{"compound": "Y4GeCBi", "space_group": "Cmcm", "method": "DFT-r2SCAN", "electric field gradient (EFG) Vzz at germanium nuclei [×10²¹ V/m²]": -5.62, "Ge quadrupolar asymmetry parameter ηQ": 0.03, "magnitude of the Ge quadrupole coupling constant [MHz]": 26.6, "highest-frequency Ge NQR line [MHz]": 4.44, "electric field gradient (EFG) Vzz at carbon nuclei [×10²¹ V/m²]": 0.87, "C quadrupolar asymmetry parameter ηQ": 0.03}
{"compound": "tetragonal YInBi2", "space_group": "P4/mmm", "method": "r2SCAN+rVV10", "electric field gradient (EFG) Vzz at bismuth nuclei [×10²¹ V/m²]": 74.4, "Bi quadrupolar asymmetry parameter ηQ": 0.25, "magnitude of the Bi quadrupole coupling constant [MHz]": 759, "highest-frequency Bi NQR line [MHz]": 126}
{"compound": "tetragonal Y3ScZn2", "space_group": "P4/mmm", "method": "DFT-r2SCAN", "electric field gradient (EFG) Vzz at scandium nuclei [×10²¹ V/m²]": 0.09, "Sc quadrupolar asymmetry parameter ηQ": 0.00, "magnitude of the Sc quadrupole coupling constant [MHz]": 0.479, "highest-frequency Sc NQR line [MHz]": 0.103, "electric field gradient (EFG) Vzz at zinc nuclei [×10²¹ V/m²]": -0.68, "Zn quadrupolar asymmetry parameter ηQ": 0.00}
{"compound": "orthorhombic Ti4AlN2", "space_group": "Cmcm", "method": "DFT-r2SCAN", "electric field gradient (EFG) Vzz at aluminum nuclei [×10²¹ V/m²]": 1.48, "Al quadrupolar asymmetry parameter ηQ": 0.00, "magnitude of the Al quadrupole coupling constant [MHz]": 5.25, "highest-frequency Al NQR line [MHz]": 1.58, "electric field gradient (EFG) Vzz at nitrogen nuclei [×10²¹ V/m²]": -0.77, "N quadrupolar asymmetry parameter ηQ": 0.41}